Computed values

PET-OMAD-S+D3(BJ) (machine-learned potential) predicts that a Sn substitutional on Si (site 3 of 5) in 15R-SiC (1 in 20) has a substitutional energy of 3.10 eV.
LDA predicts that neutral Se on the Te site (site 2 of 3) in monoclinic ordered Ga₂Se₁.₅Te₁.₅ [Cm] (30-atom cell, from the pure elements) (remark: doubtful: it includes the strain energy of another functional's geometry) has an E_form of -0.30 eV.
PBEsol+D3(BJ) gives a Ge substitutional on As (3-fold site) in monoclinic Ga₂B₃N₃As₂ [Cm] (25% Ge) an average DOS within approximately ±0.4 eV of the Fermi level of 0.053 states/eV per atom.
PBEsol predicts that P substituting for C (site 5 of 6) in HfTa2Nb3C6 [P3m1] (1 in 24) has an average DOS within approximately ±0.4 eV of the Fermi level of 0.302 states/eV per atom.
GAM predicts that a (100)-oriented surface of monoclinic Nb₅In₂ [C2/m] (9.9 Å film) (remark: doubtful: it includes the strain energy of another functional's geometry) has a surface formation energy of 2.42 J m⁻².
LDA predicts that a slab model of the (112̄0) surface of InAl₂NAs₂ (about 8 Å thick (on the ordered crystal's own axes), with Sb for the outermost As) has an ionization potential (IP) of 5.30 eV.
PBEsol predicts that Pb substituting for In in MgIn2Ga9 [P4/mmm] (1 in 8) has an average DOS within approximately ±0.4 eV of the Fermi level of 0.388 states/eV per atom.
r2SCAN+rVV10 gives Mo2V2S5Te3 [P3m1] a unit-cell edge length a of 3.317 Å and a c-axis lattice parameter of 25.86 Å.
r2SCAN+D3(BJ) predicts that monoclinic InBNP [Cm] has a calculated bandgap of 0.00 eV.
mBEEF predicts that a (112̄0)-oriented surface of hexagonal LiCaSn [P6̄m2] (7.3 Å film) (remark: doubtful: it includes the strain energy of another functional's geometry) has a surface formation energy of 0.78 J m⁻².
r2SCAN predicts that the (100) surface of ZrNb2N [P4/nmm] (9.8 Å film) has an average nearest-neighbor distance ⟨dNN⟩ of 2.293 Å, an extent of the slab's atomic coordinates along the surface normal of 8.291 Å and a shortest interatomic distance of 1.952 Å.
HSE06 predicts that tetragonal BaCrS₂ [P4/nmm] has a calculated largest spacing between adjacent energy levels near the Fermi level of 1.776 eV, a calculated ε(lowest unoccupied) − ε(highest occupied) of 1.776 eV and a largest atomic spin magnetic moment of 3.456 μ_B.
r2SCAN predicts that Mn substituting for Cu in CuZrP2 [P4/nmm] (1 in 8) has an average DOS within approximately ±0.4 eV of the Fermi level of 0.299 states/eV per atom, an electron spin polarization in an energy window around EF of -14.94 %, a net spin magnetic moment per cell of 3.189 μ_B and a largest atomic spin magnetic moment of 3.223 μ_B.
r2SCAN gives a Ge substitutional on P (site 3 of 3) in orthorhombic In₅GaP₃As₃ [Pmm2] (1 in 6) (remark: doubtful) a substitutional energy of 1.47 eV.
HSE06 predicts that a Fe substitutional on In (next to 2 N and 2 P) in tetragonal In₃NP₂ [I4̄m2] (1 in 15) has a calculated largest spacing between adjacent energy levels near the Fermi level of 0.366 eV, a calculated ε(lowest unoccupied) − ε(highest occupied) of 0.366 eV, a net spin magnetic moment per cell of 5 μ_B and a largest atomic spin magnetic moment of 3.784 μ_B.
LAK predicts that monoclinic Zr₄HfWPd₂Si₈ [Cm] (remark: doubtful: the cells may differ in a second way, such as a distortion that only some of them made, so their differences needn't come from the stated change) has an average DOS within approximately ±0.4 eV of the Fermi level of 0.424 states/eV per atom.
r2SCAN predicts that a (100)-oriented surface of tetragonal TiAg₄ [I4/m] (6.4 Å film) has a WF of 4.35 eV.
rVV10 predicts that an As substitutional on Sb (site 2 of 3) in trigonal SbS [P3̄m1] (1 in 24) has a substitutional energy of 0.40 eV.
BLYP predicts that a (112̄0)-oriented surface of rhombohedral HfZr₂MoC₄ [R3m] (6.5 Å film) has an average DOS within approximately ±0.2 eV of the Fermi level of 0.402 states/eV per atom.
optB88-vdW predicts that h-W₂N₃ has an average DOS within approximately ±0.4 eV of the Fermi level of 0.393 states/eV per atom.
r2SCAN predicts that a Co substitutional on Ni in cubic UNi₄Zn [F4̄3m] (1 in 16) has a unit-cell edge length a of 6.787 Å, a ⟨d⟩ from the doped site to its 6 NNs of 2.404 Å and a change in cell volume per atom of -0.213 %.
r2SCAN+rVV10 gives a sheet of MnTa2F12 [P-1] (2 layers) a cleaving energy of 0.28 J m⁻².
r2SCAN predicts that the (100) surface of BaGa [I4/mmm] (14.6 Å film) has an average nearest-neighbor distance ⟨dNN⟩ of 2.995 Å, an extent of the slab's atomic coordinates along the surface normal of 13.38 Å and a shortest interatomic distance of 2.422 Å.
PBEsol gives Se substituting for N in chalcopyrite ZnSnN2 [I-42d] (1 in 16) a calculated ε(lowest unoccupied) − ε(highest occupied) of 0.000 eV.
PBEsol gives tetragonal Ga₂TeSe₄ [I4/m] an E_f of -0.42 eV/atom.
PET-OMat-S (machine-learned potential) gives SnPtS2Te2 [Imm2] a mean atomic volume of 27.3 Å³/atom.
rev-vdW-DF2 predicts that neutral Pt on the Pd site in tetragonal PtPdSi [P4/nmm] (24-atom cell, from the pure elements) (remark: doubtful: it includes the strain energy of another functional's geometry) has an E_form of 0.17 eV.
MS-PBEl gives a (110)-oriented surface of orthorhombic Nb₂RhAu₂ [Immm] (9.3 Å film) (remark: doubtful: it includes the strain energy of another functional's geometry) a surface formation energy of 1.76 J m⁻².
HSE06 predicts that a (111)-oriented surface of cubic Ca₂Rh₆B [Fm3̄m] (18.7 Å film) has a WF of 3.86 eV.
HSEsol predicts that a (110)-oriented surface of tetragonal MoRu₃Al₂ [P4/mmm] (4.2 Å film) (remark: doubtful: it includes the strain energy of another functional's geometry) has a surface formation energy of 2.87 J m⁻².
r2SCAN predicts that orthorhombic Ni₃GeSe₄ [Amm2] has a unit-cell edge length a of 3.781 Å, a unit-cell parameter b of 7.667 Å, a c-axis lattice parameter of 10.89 Å, a D_calc of 5.940 g/cm^3, an average nearest-neighbor distance ⟨dNN⟩ of 2.315 Å and an average distance from Ge to its 4 nearest neighbors of 2.461 Å.
HSE06 predicts that neutral Sn on the Bi site in trigonal InSnBi [P3m1] (27-atom cell, from the pure elements) (remark: doubtful: it includes the strain energy of another functional's geometry) has an E_form of -0.04 eV.